| Crystal | System | Method | Remark | ΔE_mix vs. isostructural 2D SbTaSe4 and 2D BiTaSe4 [meV/atom] |
|---|---|---|---|---|
| BiSbTa2Se8 | 2D form | HSEsol | doubtful: it includes the strain energy of another functional's geometry | 0.882 |